Computed values

compound, symmetry, functional, result
GaGePb, R-3m, r²SCAN+SOC, calculated band gap 0.00 eV
tetragonal Cr1 Ir1 Ta2, P4/mmm, SCAN, density of states within about 0.2 eV of the Fermi level 0.640 states/eV per atom; mean Fermi velocity 4.180 10⁵ m/s